Simulation summary

crystal, case, functional, remark, Zn 1s XPS binding energy shift (initial-state approximation) referenced to the mean of all Zn sites in the defect-free film [eV], initial-state Zn 1s core-level shift (CLS) from the same atom's binding energy in the pristine structure [eV]
amorphous In-Ga-Zn oxide (In:Ga:Zn = 3:1:2), "Zn atom (bonded to 4 O; to 5 O without the defect; 2.65 Å from the defect) at interstitial H (charge +1; as a hydroxyl; nearest metals Zn at 2.3 Å, Ga at 2.4 Å, Zn at 2.7 Å, In at 2.8 Å and Ga at 2.9 Å)", r2SCAN meta-GGA, "not checked against measurements; a learned potential made the glass; without the cell's charged background, about 0.2 eV higher per unit of positive charge; with the core hole its sign may differ", -0.02, 0.22
amorphous InGaZnO4 with a low mass density of 4.75 g cm⁻³, "Zn atom (neighbours O at 1.85 and 1.96 Å; H at 1.55 Å; nearest metal In at 3.24 Å; 1.55 Å from the defect) at interstitial H (charge -1; as H on metal; nearest metals Zn at 1.6 Å, In at 2.5 Å, Zn at 2.7 Å, Zn at 3.0 Å and In at 3.1 Å)", r2SCAN meta-GGA, "not checked against measurements; a learned potential made the glass; usually not the lowest form at this charge; includes a lasting rearrangement of the glass; without the cell's charged background, about 0.2 eV higher per unit of positive charge; with the core hole its sign may differ", 0.95, 0.40
amorphous In-Ga-Zn oxide (In:Ga:Zn = 1:1:2), "Zn atom (bonded to 5 O; 3.94 Å from the defect) at interstitial H (charge -1; as a hydroxyl; nearest metals Ga at 2.3 Å, Zn at 2.4 Å, Zn at 2.5 Å, Ga at 2.6 Å and In at 2.8 Å)", r2SCAN meta-GGA, "not checked against measurements; a learned potential made the glass; metals trap two of the electrons, and in HSE06 such forms are almost never as stable as charge +1; includes a lasting rearrangement of the glass; without the cell's charged background, about 0.2 eV higher per unit of positive charge; with the core hole its sign may differ", -0.21, -0.02
a-GaZnO (Ga:Zn = 1:1), "Zn atom (bonded to 4 O; 3.54 Å from the defect) at an O vacancy holding two H (charge +2; as one H on metal and a hydroxyl; the missing O was bonded to 2 Ga and 1 Zn; nearest metals Ga at 1.7 Å, Ga at 2.1 Å, Zn at 2.2 Å, Zn at 3.3 Å and Zn at 3.5 Å)", r2SCAN meta-GGA, "not checked against measurements; a learned potential made the glass; without the cell's charged background, about 0.2 eV higher per unit of positive charge; with the core hole its sign may differ", -0.09, 0.10